## Zr5Al4 [P63/mcm], (0001) surface, ending in half a plane of Zr2Al over Zr3Al3
r²SCAN results
surface energy: 1.92 J/m2

## PdLi2Sb [F-43m], (1 1 1) face, top layer Li, then Pd
r²SCAN results
electron work function: 2.94 eV

## half-Heusler NiScSb [F-43m], (1 1 1) face, top layer Sb, then Ni, from the bulk band edges
r²SCAN results
E_vac − E_VBM: 4.94 eV

## NiBa2O4 [I4/mmm], (1 1 0) face, top layer a half-occupied layer of O, then Ba2NiO2
r²SCAN results
sphere-integrated magnetisation of the outermost nickel atoms: 0.83 Bohr magnetons

## CdxZn1−xSe (x = 0.114) [F-43m], configurationally random alloy
HSE results
calculated band-gap energy (incl. SOC): 2.21 eV
calculated bowing parameter b of the energy gap: 0.45 eV

## BiGeTe3 [P-31m]
r2SCAN+rVV10 results
monolayer ionization potential: 5.47 eV
electron affinity of the monolayer: 4.11 eV
layer thickness between outermost atomic planes: 4.03 Å
layer strain upon isolation from the bulk: -0.4 %
repeat distance per layer in the bulk: 7.26 Å
distance of closest approach between atoms of different layers: 4.05 Å

## InTeSe3 [P21/m], (001) surface, ending in Se over Te
r2SCAN+rVV10 results
mean tensile surface stress (τ11 + τ22)/2: 0.0 N/m

## WVTa [Imma], (0 0 1) face, top layer 2 V, then Ta
r²SCAN results
electron work function: 3.53 eV